Simulation summary

Task: estimate the GGA-PBE result for LaIr3 in R-3m, #166 ((0001) biaxial strain, ε = -1.6%) (remark: doubtful: the average over energy may be far from the value at the Fermi level itself, and can even change the other way).
Answer: density of states within about 0.4 eV of the Fermi energy 0.857 states/eV per atom

Q: What does GGA-PBEsol give for Mn3Pt in P-4m2, #115 ((001) biaxial strain, ε = -2.25%)?
A: The density of states within about 0.4 eV of the Fermi energy is 1.065 states/eV per atom, the maximum local spin moment is 2.526 Bohr magnetons, the strain energy per atom is 13.01 meV atom⁻¹ and the mean in-plane normal stress in the tension-positive convention is -7.628 GPa.
In experiments on unstrained Mn3Pt (Cu3Au type, Pm-3m), the ordered moment is 3 μB (for Mn, 77 K, atomically ordered).

Task: estimate the rVV10 result for Ga5SbSe2Te7 in P3m1, #156.
Answer: density of states within about 0.4 eV of the Fermi energy 0.448 states/eV per atom

Task: estimate the r²SCAN result for CuIn2O4 in Fd-3m, #227.
Answer: density of states within about 0.4 eV of the Fermi energy 0.444 states/eV per atom, spin polarization near the Fermi level -96.52 % and maximum local spin moment 0.641 Bohr magnetons

Task: estimate the GGA-PBEsol result for CdCoO3 in P4/mmm, #123 (initially P4/mbm).
Answer: density of states within about 0.4 eV of the Fermi energy 0.593 states/eV per atom, spin polarization near the Fermi level -64.21 %, maximum local spin moment 1.614 Bohr magnetons and relative energy vs. the P4/mmm polymorph -0.37 meV atom⁻¹

Q: What does GGA-PBEsol give for Ti2VCN2 in C2/m, #12 ((100) biaxial strain, ε = -1.5%)?
A: The density of states within about 0.4 eV of the Fermi energy is 0.423 states/eV per atom and the mean in-plane normal stress in the tension-positive convention is -9.387 GPa.

Q: What does GGA-PBE give for ordered PtGe0.375Si0.625 in Pm, #6 (+2% strain applied along the [100] axis)?
A: The density of states within about 0.4 eV of the Fermi energy is 0.286 states/eV per atom, the strain energy per atom is 3.035 meV atom⁻¹ and the uniaxial stress (tension positive) is 2.542 GPa.

Q: What does SCAN give for ordered V5Sn1.5Si1.5 in P-62m, #189?
A: The density of states within about 0.4 eV of the Fermi energy is 0.730 states/eV per atom.

Q: What does rVV10 give for Sn3C2Ge in P3m1 (at 2 GPa) (remark: doubtful)?
A: The density of states within about 0.4 eV of the Fermi energy is 0.212 states/eV per atom.

Q: What does PBE+D3(BJ) give for MoTaS3Se in P-6m2, #187 (remark: doubtful: the average over energy may be far from the value at the Fermi level itself, and can even change the other way)?
A: The density of states within about 0.4 eV of the Fermi energy is 0.337 states/eV per atom.

Task: estimate the GGA-PBE result for Nb3CN2 in C2/m, #12 (+3.6% axial strain along [001] at fixed cross-section).
Answer: density of states within about 0.4 eV of the Fermi energy 0.413 states/eV per atom, strain energy per atom 20.11 meV atom⁻¹ and uniaxial stress (tension positive) 15.39 GPa

Q: What does GGA-PBEsol give for Co2Al13Pb in Amm2, #38?
A: The density of states within about 0.4 eV of the Fermi energy is 0.524 states/eV per atom.

Q: What does GGA-PBE give for Ba2TaSnO6 in P4/mmm, #123 ((001) biaxial strain, ε = +4.5%) (remark: doubtful)?
A: The density of states within about 0.4 eV of the Fermi energy is 0.177 states/eV per atom.

Task: estimate the TPSS result for MnFe2Pd4Ni5 in Pmm2, #25.
Answer: density of states within about 0.4 eV of the Fermi energy 0.700 states/eV per atom, spin polarization near the Fermi level -47.55 % and maximum local spin moment 3.694 Bohr magnetons

Task: estimate the r²SCAN result for CdMn2Te3 in P-3m1, #164.
Answer: density of states within about 0.4 eV of the Fermi energy 0.081 states/eV per atom and maximum local spin moment 4.355 Bohr magnetons

Q: What does r²SCAN give for TaVSn2S6TeSe in P3m1, #156 ((0001) biaxial strain, ε = +0.8%)?
A: The density of states within about 0.4 eV of the Fermi energy is 0.336 states/eV per atom, the spin polarization near the Fermi level is 34.93 % and the maximum local spin moment is 1.424 Bohr magnetons.